{"formula": "interfacial nitrogen impurity on silicon lattice sites, Ti5Si3(10-11) on Si(001)", "case": "1.69×10¹⁴ per cm²", "xc": "r²SCAN", "remark": "another sort of site lies lower; the contact is strongly strained; an idealized interface; this method failed its lab check", "energy relative to the main interface site (in place of Si, in the interface) [eV]": 0.00, "energy relative to the main interface site (in place of Si, in the interior of Ti5Si3) [eV]": 3.57, "energy relative to the main interface site (as an interstitial, in the interior of Ti5Si3) [eV]": -0.74}
{"formula": "Mg substituting for Ge or Si at the Si/Si0.75Ge0.25(001) interface", "case": "1.66×10¹⁴ per cm²", "xc": "HSE", "remark": "the alloy is an ordered stand-in", "energy relative to the main interface site (in place of Si, in the interior of Si0.75Ge0.25) [eV]": 0.06, "energy relative to the main interface site (in place of Si, in the third atomic layer of Si0.75Ge0.25) [eV]": 0.00, "energy relative to the main interface site (in place of Si, in the second atomic layer of Si0.75Ge0.25) [eV]": 0.01, "energy relative to the main interface site (in place of Si, in the interior of Si) [eV]": 0.28}
{"formula": "interfacial phosphorus impurity on silicon lattice sites, TiSi(101) on Si(001)", "case": "1.69×10¹⁴ per cm²", "xc": "r²SCAN", "remark": "an idealized interface; this method failed its lab check", "energy relative to the main interface site (in place of Si, in the second atomic layer of TiSi) [eV]": 0.00, "energy relative to the main interface site (in place of Si, in the interior of TiSi) [eV]": -0.02}
{"formula": "SiO2/Si(110):Ga_Si, interface site, graded model", "case": "1.59×10¹⁴ per cm²", "xc": "r²SCAN", "remark": "energies inside the insulator are largely the cost of charging the slab; an idealized interface; this method failed its lab check", "energy relative to the main interface site (in place of Si, in the interior of Si) [eV]": 0.12, "energy relative to the main interface site (in place of Si, in the fifth atomic layer of Si) [eV]": 0.12, "energy relative to the main interface site (in place of Si, in the second atomic layer of Si) [eV]": 0.00, "energy relative to the main interface site (in place of Si, in the first atomic layer of Si) [eV]": 0.27, "energy relative to the main interface site (in place of Si, in the interior of SiO2) [eV]": 4.77, "energy relative to the main interface site (as an interstitial, in the interior of SiO2) [eV]": 2.02}
{"formula": "interfacial nitrogen impurity on silicon lattice sites, MoSi2(110) on Si(111)", "case": "1.95×10¹⁴ per cm²", "xc": "r²SCAN", "remark": "another sort of site lies lower; the contact is strongly strained; an idealized interface; this method failed its lab check", "energy relative to the main interface site (as an interstitial, in the interface) [eV]": -0.49, "energy relative to the main interface site (in place of Si, in the interface) [eV]": 0.61, "energy relative to the main interface site (in place of Si, in the interior of MoSi2) [eV]": 3.32, "energy relative to the main interface site (in place of Mo, in the interior of MoSi2) [eV]": 3.01}
{"formula": "Sb in place of Ge or Si at the interface of Ge on Si(110)", "case": "1.59×10¹⁴ per cm²", "xc": "HSE", "energy relative to the main interface site (in place of Si, in the interior of Si) [eV]": -0.02, "energy relative to the main interface site (in place of Si, in the third atomic layer of Si) [eV]": 0.01, "energy relative to the main interface site (in place of Ge, in the second atomic layer of Ge) [eV]": 0.00, "energy relative to the main interface site (in place of Ge, in the interior of Ge) [eV]": -0.02}
{"formula": "Sc_Ti at the Ti5Si3(10-11)/Si(001) interface", "case": "1.69×10¹⁴ per cm²", "xc": "HSE", "remark": "the contact is strongly strained; an idealized interface; the same calculation in r2SCAN failed its lab check", "energy relative to the main interface site (in place of Ti, in the first atomic layer of Ti5Si3) [eV]": 0.00, "energy relative to the main interface site (in place of Ti, in the interior of Ti5Si3) [eV]": 0.73}
{"formula": "substitutional Sn on the Si site at the C49-TiSi2(021)/Si(110) interface", "case": "1.19×10¹⁴ per cm²", "xc": "HSE", "remark": "the contact is strongly strained; an idealized interface; the same calculation in r2SCAN failed its lab check", "energy relative to the main interface site (in place of Si, in the interior of Si) [eV]": 0.64, "energy relative to the main interface site (in place of Si, in the third atomic layer of Si) [eV]": 0.49, "energy relative to the main interface site (in place of Si, in the first atomic layer of Si) [eV]": 0.00, "energy relative to the main interface site (in place of Si, in the interior of C49-TiSi2) [eV]": 1.12}
{"formula": "chlorine interstitial at the interface between CoSi2(001) and Si0.5Ge0.5(001)", "case": "1.62×10¹⁴ per cm²", "xc": "r²SCAN", "remark": "the contact is strongly strained; a lone dopant may differ; an idealized interface; this method failed its lab check", "energy relative to the main interface site (as an interstitial, in the interior of Si0.5Ge0.5) [eV]": 1.33, "energy relative to the main interface site (as an interstitial, in the interface) [eV]": 0.00, "energy relative to the main interface site (as an interstitial, in the interior of CoSi2) [eV]": 2.50}
{"formula": "chlorine at an interfacial interstitial position in the PtSi(110)/Si(111) contact", "case": "1.3×10¹⁴ per cm²", "xc": "r²SCAN", "remark": "another sort of site lies lower; a lone dopant may differ; an idealized interface; this method failed its lab check", "energy relative to the main interface site (as an interstitial, in the interior of Si) [eV]": 2.62, "energy relative to the main interface site (as an interstitial, in the interface) [eV]": 0.00, "energy relative to the main interface site (in place of Si, in the first atomic layer of PtSi) [eV]": -0.27, "energy relative to the main interface site (in place of Si, in the interior of PtSi) [eV]": 3.00, "energy relative to the main interface site (as an interstitial, in the interior of PtSi) [eV]": 5.04, "energy relative to the main interface site (in place of Pt, in the interior of PtSi) [eV]": 3.07}
{"formula": "N in place of Si at the interface of C54-TiSi2(010) on Si(001)", "case": "1.35×10¹⁴ per cm²", "xc": "r²SCAN", "remark": "another sort of site lies lower; a nearly equal site gives another shift; the contact is strongly strained; an idealized interface; this method failed its lab check", "energy relative to the main interface site (as an interstitial, in the interface) [eV]": -0.96, "energy relative to the main interface site (in place of Si, in the second atomic layer of C54-TiSi2) [eV]": 0.04, "energy relative to the main interface site (in place of Si, in the interior of C54-TiSi2) [eV]": 2.51, "energy relative to the main interface site (as an interstitial, in the interior of C54-TiSi2) [eV]": 0.99}
{"formula": "Ge in place of Si at the interface of TiC(111) on 4H-SiC(000-1)", "case": "3.05×10¹⁴ per cm²", "xc": "HSE", "remark": "an idealized interface; the same calculation in r2SCAN failed its lab check on Si and Ge", "energy relative to the main interface site (in place of Si, in the interior of 4H-SiC) [eV]": -0.03, "energy relative to the main interface site (in place of Si, in the fourth atomic layer of 4H-SiC) [eV]": 0.00, "energy relative to the main interface site (in place of Si, in the second atomic layer of 4H-SiC) [eV]": 0.12}
{"formula": "Sn substituting for Al, Ga or In at the In0.5Al0.5As/In0.5Ga0.5As(001) interface", "case": "1.44×10¹⁴ per cm²", "xc": "HSE", "energy relative to the main interface site (in place of Ga, in the interior of In0.5Ga0.5As) [eV]": -0.04, "energy relative to the main interface site (in place of Ga, in the fourth atomic layer of In0.5Ga0.5As) [eV]": 0.00, "energy relative to the main interface site (in place of Ga, in the second atomic layer of In0.5Ga0.5As) [eV]": 0.02, "energy relative to the main interface site (in place of In, in the interior of In0.5Al0.5As) [eV]": 0.07}
{"formula": "Co in place of Ni at the interface of NiGe(101) on Ge(111)", "case": "1.79×10¹⁴ per cm²", "xc": "HSE", "remark": "an idealized interface; the same calculation in r2SCAN failed its lab check", "energy relative to the main interface site (in place of Ni, in the second atomic layer of NiGe) [eV]": 0.00, "energy relative to the main interface site (in place of Ni, in the interior of NiGe) [eV]": 0.18}
{"formula": "C in place of Ge at the interface of PdGe(001) on Ge(111)", "case": "1.2×10¹⁴ per cm²", "xc": "r²SCAN", "remark": "another sort of site lies lower; an idealized interface; this method failed its lab check", "energy relative to the main interface site (in place of Pd, in the interior of PdGe) [eV]": 1.08}
{"formula": "Si(110)/CoSi2(110) heterointerface with N atoms occupying Si sites", "case": "1.59×10¹⁴ per cm²", "xc": "HSE", "remark": "another sort of site lies lower; the contact is strongly strained; a lone dopant may differ; an idealized interface; the same calculation in r2SCAN failed its lab check", "energy relative to the main interface site (in place of Si, in the interior of Si) [eV]": 1.03, "energy relative to the main interface site (in place of Si, in the first atomic layer of Si) [eV]": 0.00, "energy relative to the main interface site (as an interstitial, in the interface) [eV]": -1.31}
{"formula": "substitutional C on Ge or Si sites at the Si0.5Ge0.5/Si(110) interface", "case": "1.19×10¹⁴ per cm²", "xc": "r²SCAN", "remark": "the alloy is an ordered stand-in", "energy relative to the main interface site (in place of Si, in the interior of Si) [eV]": 0.09, "energy relative to the main interface site (in place of Si, in the fifth atomic layer of Si) [eV]": 0.08, "energy relative to the main interface site (in place of Si, in the third atomic layer of Si) [eV]": 0.07, "energy relative to the main interface site (in place of Si, in the second atomic layer of Si) [eV]": 0.03, "energy relative to the main interface site (in place of Si, in the first atomic layer of Si) [eV]": 0.00, "energy relative to the main interface site (in place of Ge, in the interior of Si0.5Ge0.5) [eV]": 0.14}
{"formula": "Y in place of W at the interface of WSi2(110) on Si(111)", "case": "1.95×10¹⁴ per cm²", "xc": "HSE", "remark": "the contact is strongly strained; a lone dopant may differ; an idealized interface; the same calculation in r2SCAN failed its lab check", "energy relative to the main interface site (in place of W, in the second atomic layer of WSi2) [eV]": 0.00, "energy relative to the main interface site (in place of W, in the interior of WSi2) [eV]": 2.00}
{"formula": "Ni_Ti at the TiSi(101)/Si(001) interface", "case": "1.69×10¹⁴ per cm²", "xc": "r²SCAN", "remark": "another sort of site lies lower; a lone dopant may differ; an idealized interface; this method failed its lab check", "energy relative to the main interface site (as an interstitial, in the interior of Si) [eV]": 0.53, "energy relative to the main interface site (as an interstitial, in the interface) [eV]": -1.68, "energy relative to the main interface site (in place of Ti, in the first atomic layer of TiSi) [eV]": 0.00, "energy relative to the main interface site (in place of Ti, in the second atomic layer of TiSi) [eV]": 0.05, "energy relative to the main interface site (in place of Ti, in the third atomic layer of TiSi) [eV]": 0.21, "energy relative to the main interface site (in place of Ti, in the interior of TiSi) [eV]": 0.22}
{"formula": "N in place of C at the interface of Ti3SiC2(0001) on 4H-SiC(0001)", "case": "3.05×10¹⁴ per cm²", "xc": "HSE", "remark": "an idealized interface; the same calculation in r2SCAN failed its lab check on Si and Ge", "energy relative to the main interface site (in place of C, in the interior of 4H-SiC) [eV]": 1.99, "energy relative to the main interface site (in place of C, in the fourth atomic layer of 4H-SiC) [eV]": 1.54, "energy relative to the main interface site (in place of C, in the second atomic layer of Ti3SiC2) [eV]": 0.00, "energy relative to the main interface site (in place of C, in the interior of Ti3SiC2) [eV]": 0.07}
{"formula": "O as an interstitial at the interface of NiSi2(111) on Si(111), type B", "case": "1.95×10¹⁴ per cm²", "xc": "HSE", "remark": "an idealized interface; the same calculation in r2SCAN failed its lab check", "energy relative to the main interface site (as an interstitial, in the interior of Si) [eV]": -0.10, "energy relative to the main interface site (as an interstitial, in the interface) [eV]": 0.00, "energy relative to the main interface site (as an interstitial, in the interior of NiSi2) [eV]": 1.37}
{"formula": "substitutional Sb on the N site at the Al0.25Ga0.75N/GaN(0001) interface", "case": "2.85×10¹⁴ per cm²", "xc": "r²SCAN", "energy relative to the main interface site (in place of N, in the interior of GaN) [eV]": 0.03, "energy relative to the main interface site (in place of N, in the sixth atomic layer of GaN) [eV]": 0.03, "energy relative to the main interface site (in place of N, in the fourth atomic layer of GaN) [eV]": 0.00, "energy relative to the main interface site (in place of N, in the second atomic layer of GaN) [eV]": 0.02, "energy relative to the main interface site (in place of N, in the first atomic layer of Al0.25Ga0.75N) [eV]": 0.16, "energy relative to the main interface site (in place of N, in the interior of Al0.25Ga0.75N) [eV]": 0.48}
{"formula": "substitutional P on the Si site at the type-B NiSi2/Si(111) interface", "case": "1.95×10¹⁴ per cm²", "xc": "r²SCAN", "remark": "a lone dopant may differ; an idealized interface; this method failed its lab check", "energy relative to the main interface site (in place of Si, in the interior of NiSi2) [eV]": 0.85}
{"formula": "S in place of Si at the interface of NiSi(212) on Si(001)", "case": "1.69×10¹⁴ per cm²", "xc": "r²SCAN", "remark": "the contact is strongly strained; a lone dopant may differ; an idealized interface; this method failed its lab check", "energy relative to the main interface site (in place of Si, in the interior of NiSi) [eV]": 1.14}